- O1 S7 Sn4 [R3m, #160]: MACE-MPA-0 (machine-learned potential) shear modulus (Hill average) 27.06 GPa, Young's modulus (Hill average) 68.36 GPa, highest zone-centre vibration of the computed cell 359.8 cm⁻¹, energy of mixing from SnS2 and SnO2 in the Fd-3m structure 32.20 meV/atom, Poisson's ratio (Hill average) 0.263, longitudinal speed of sound in a polycrystal 4.418 km/s
- Pt1 Ti1 Y1 [P-62m, #189]: SevenNet-l3i5 (machine-learned potential) shear modulus (Hill average) 24.50 GPa, Young's modulus (Hill average) 68.44 GPa, elastic constant C11 151.9 GPa, elastic constant C12 102.8 GPa, elastic constant C13 86.50 GPa, elastic constant C33 143.1 GPa
- Cu3 Pd5 Sn3 [Cm, #8]: PET-OMat-S (machine-learned potential) shear modulus (Hill average) 27.42 GPa, Young's modulus (Hill average) 76.80 GPa, highest zone-centre vibration of the computed cell 182.8 cm⁻¹, Poisson's ratio (Hill average) 0.401, longitudinal speed of sound in a polycrystal 4.035 km/s, transverse speed of sound in a polycrystal 1.643 km/s
- Ag4 Mg1 Ni4 [I4/mmm, #139]: SevenNet-l3i5 (machine-learned potential) shear modulus (Hill average) 34.47 GPa, Young's modulus (Hill average) 94.15 GPa, elastic constant C11 164.6 GPa, elastic constant C12 72.74 GPa, elastic constant C13 108.8 GPa, elastic constant C33 144.4 GPa